Computed values

Formula & Space group & System & Functional & Remark & Result \\
\hline
calcium disilicide & R$\bar{3}$m & chlorine in an interstitial position adjacent to a missing calcium atom & PBEsol & not checked against measurements & formation energy relative to that of Cl's most stable site (extreme Ca-rich limit, where a native defect costs no energy) 2.68 eV; formation energy relative to that of Cl's most stable site (extreme Si-rich limit, where a native defect costs no energy) 0.00 eV; formation energy relative to that of Cl's most stable site (chemical potentials midway between their two extremes) 0.58 eV \\
platinum monosilicide & Pnma & chlorine atom occupying a silicon lattice site & RPBE & not checked against measurements; the crystal distorts easily, so it may depend on the cell & formation energy relative to that of Cl's most stable site (extreme Si-rich limit, where a native defect costs no energy) 0.27 eV \\